Calculated properties

| Formula | Symmetry | Case | Functional | Average distance between the defect N atom and 3 neighboring W atoms [Å] | net μ_spin [Bohr magnetons] |
|---|---|---|---|---|---|
| 2H-WSe2 | P63/mmc | N on Se's site next to a vacancy of Se, 2H polytype, at the measured lattice, charge +1, C3v symmetry | r2SCAN | 1.945 | 0 |